Computed values

PET-MAD-S 1.6 (machine-learned potential) predicts that the (010) surface plane of monoclinic In6P5As [Cm] (6.3 Å film) has a surface energy of 0.77 J/m2.
DFT-r2SCAN gives the (100) surface plane of monoclinic NiAl [C2/m] (16.0 Å film) a mean distance to the nearest neighbour of 2.428 Å, a distance between the film's outermost nuclei of 14.40 Å and a shortest distance between two atoms of 2.384 Å.
r2SCAN+D4 gives L12-ordered Au3Cu a mean Fermi velocity of 8.980 10⁵ m/s.
DFT-PBE gives V substituting for Hf in rock-salt HfC [Fm-3m] (1 in 16) (remark: doubtful) a substitution energy of 1.92 eV.
optB88-vdW predicts that trigonal MgCdHgTe3 [P3m1] has a calculated widest gap near the Fermi level of 0.482 eV and a calculated gap between filled and empty levels of 0.482 eV.
PBEsol+D3(BJ) gives the (11-20) surface of InGa2AsSb2 [P3m1] (8.8 Å film) an ionization energy of 4.76 eV.
DFT-PBEsol predicts that orthorhombic CdMgSe2 [Pmc21] has a bulk modulus of 50 GPa.
DFT-PBEsol predicts that the (11-20) surface of SrPtZnGa [R3m] (10.9 Å film) has a work function of 3.63 eV.